Computed values

Calculations on Ir4Cd4AlB [C2/m] (on the lattice of Ir4In4AlB) with r2SCAN (remark: without LO-TO splitting) yield a highest optical phonon frequency at Γ of 639 cm^-1.
Calculations on FeZr₂ [Cmcm] with MACE-MPA-0 (machine-learned potential) (remark: without LO-TO splitting) yield a highest optical phonon frequency at Γ of 204 cm^-1.
Calculations on AuPS₂ [Cm] with HSE06+D3 (remark: without LO-TO splitting) yield a highest optical phonon frequency at Γ of 694 cm^-1.
With GFN1-xTB (tight binding), we obtain for ordered Ge₁.₅Si₁.₅C [Pmm2] (P = 3 GPa) (remark: without LO-TO splitting) a highest optical phonon frequency at Γ of 532 cm^-1.
Calculations on Ti₄GePN₂ [P6̄m2] with PBEsol (remark: without LO-TO splitting) yield a highest optical phonon frequency at Γ of 583 cm^-1.
With rVV10, we obtain for MnCd₂I₆ [P3̄1m] (remark: without LO-TO splitting) a highest optical phonon frequency at Γ of 142 cm^-1.
Calculations on InAgCdCa [F4̄3m] with HSE06 (remark: without LO-TO splitting) yield a highest optical phonon frequency at Γ of 190 cm^-1.
Calculations on NaKS [Pnma] (at the lattice parameters of KCuS) with PBEsol (remark: without LO-TO splitting) yield a highest optical phonon frequency at Γ of 403 cm^-1.
With r2SCAN, we obtain for Ni₂Cu₂Ti [I4/mmm] (at the lattice parameters of TiCu₂Al₂) (remark: without LO-TO splitting) a highest optical phonon frequency at Γ of 202 cm^-1.
With SevenNet-0 (machine-learned potential), we obtain for NbAg₃Se₂Te₂ [Cmm2] (remark: without LO-TO splitting) a highest optical phonon frequency at Γ of 275 cm^-1.
Calculations on CoTa₂ [I4/mcm] ((110) biaxial strain, ε = -2%) with EAM (force field) (remark: without LO-TO splitting) yield a highest optical phonon frequency at Γ of 327 cm^-1.
With HISS, we obtain for FeGa2Si [P63/mmc] (-3.6% biaxial strain in the (0001) plane, other dimensions held) (remark: without LO-TO splitting) a highest optical phonon frequency at Γ of 481 cm^-1.
Calculations on Rb₃OI [Pm3̄m] with PET-MAD-S 1.6 (machine-learned potential) (remark: without LO-TO splitting) yield a highest optical phonon frequency at Γ of 181 cm^-1.
With PBEsol, we obtain for BaLi₄As₂ [R3̄m] (remark: without LO-TO splitting) a highest optical phonon frequency at Γ of 406 cm^-1.
With vdW-DF3-opt1, we obtain for MgLi₂Br₄ [Cmmm] ([100]–[001] shear strain: +2.25%) (remark: without LO-TO splitting) a highest optical phonon frequency at Γ of 349 cm^-1.
With rVV10, we obtain for Pt₂HfS₅Se [P3m1] (remark: without LO-TO splitting) a highest optical phonon frequency at Γ of 319 cm^-1.
With r2SCAN, we obtain for Ag₂BaSe₂ [I4/mmm] (remark: without LO-TO splitting) a highest optical phonon frequency at Γ of 165 cm^-1.
Calculations on BaCaO2 [P4/mmm] with LDA (remark: without LO-TO splitting) yield a highest optical phonon frequency at Γ of 377 cm^-1.
Calculations on V₂ZrTiN₄ [P3m1] with PET-OMat-S (machine-learned potential) (remark: without LO-TO splitting) yield a highest optical phonon frequency at Γ of 728 cm^-1.
Calculations on Zn₄BaGeSi₂ [P4/mmm] with PET-OMat-S (machine-learned potential) (remark: without LO-TO splitting) yield a highest optical phonon frequency at Γ of 337 cm^-1.
With r2SCAN, we obtain for Sc₂MgSiN₄ [I4̄2m] (remark: without LO-TO splitting) a highest optical phonon frequency at Γ of 773 cm^-1.
With PET-OMat-S (machine-learned potential), we obtain for Zn₄BeS₄Se [Imm2] (remark: without LO-TO splitting) a highest optical phonon frequency at Γ of 535 cm^-1.
With Stillinger-Weber (force field), we obtain for Zn2CdHgS3Se [Amm2] (remark: without LO-TO splitting) a highest optical phonon frequency at Γ of 431 cm^-1.
Calculations on FeNiCu2 [I-4m2] with HSE06 (remark: without LO-TO splitting) yield a highest optical phonon frequency at Γ of 251 cm^-1.